At the r2SCAN on PBEsol geometries level, amorphous-phase Ru48W12N40 (from a melt-quench simulation) (remark: a learned potential made the glass) shows a Ru share of the Fermi-level PDOS (approx.) of 82 %, a W share of the Fermi-level PDOS (approx.) of 11 % and a N share of the Fermi-level PDOS (approx.) of 7 %.

According to r2SCAN on PBEsol geometries, randomly placed Ge atoms on Rh sites in Rh in Fm-3m (5.8 per 100 lattice sites) has an approx. Rh share of PDOS(EF) of 100 % and an approx. Ge share of PDOS(EF) of 0.0 %.

According to r2SCAN on PBEsol geometries, randomly placed Si atoms on Ca sites in CaSi in Cmcm (6.2 per 100 lattice sites, or 12% of the Ca sites) (remark: many defects may have changed form on relaxing) has an approx. Ca share of PDOS(EF) of 51 % and an approx. Si share of PDOS(EF) of 49 %.

At the r2SCAN on PBEsol geometries level, randomly placed Si vacancies in RhSi in Pnma (12.0 per 100 lattice sites, or 24% of the Si sites) (remark: the lattice partly rebuilt itself on relaxing; a cell changed shape, which a film might not allow; not fully relaxed) shows an approx. Si share of PDOS(EF) of 8 % and an approx. Rh share of PDOS(EF) of 92 %.

At the DFT-PBEsol level, antisite disorder in orthorhombic titanium monosilicide in Pnma (S = 0.50, where S = 1 is full order and S = 0 a random alloy, magnetic moments started ferromagnetic) (remark: the lattice partly rebuilt itself on relaxing; a cell changed shape, which a film might not allow; relaxed without spin) shows an approx. Ti share of PDOS(EF) of 93 % and an approx. Si share of PDOS(EF) of 7 %.

According to r2SCAN on PBEsol geometries, randomly placed Ar atoms on Ir sites in cubic iridium in Fm-3m (5.8 for every 100 atomic sites of the perfect crystal) has an approx. Ir share of PDOS(EF) of 98 % and an approx. Ar share of PDOS(EF) of 2 %.

At the r2SCAN on PBEsol geometries level, randomly placed P atoms on Al sites in tetragonal copper dialuminide in I4/mcm (4% of Al sites, equivalent to 2.9 per 100 total lattice sites) shows an approx. Cu share of PDOS(EF) of 54 %, an approx. Al share of PDOS(EF) of 43 % and an approx. P share of PDOS(EF) of 3 %.

According to r2SCAN on PBEsol geometries, amorphous-phase Ru48Si12N40 (from a melt-quench simulation) (remark: some light atoms bonded to each other; not fully relaxed; a learned potential made the glass) has a Ru share of the Fermi-level PDOS (approx.) of 91 %, a Si share of the Fermi-level PDOS (approx.) of 1 % and a N share of the Fermi-level PDOS (approx.) of 8 %.